CuTl₂LiS₂ (space group Ibam) / r²SCAN+rVV10 / band centre from the valence band top (filled shells, S 3p) -3.06 eV